DFT results

Si (space group Fd-3m), Ru substituting for Si at the 90° Shockley partial, Burgers vector 1/6⟨112⟩, line along ⟨110⟩, glide plane (111), core structure: glide set, with the single-period reconstruction, one defect per 15.4 Å of line; r²SCAN; distance from Ru to its nearest atom (in the bulk, charge 0) 2.31 Å; Löwdin charge of Ru (in the bulk, charge 0) 0.07 e; relaxation volume (in the bulk, charge 0) -2.9 Å³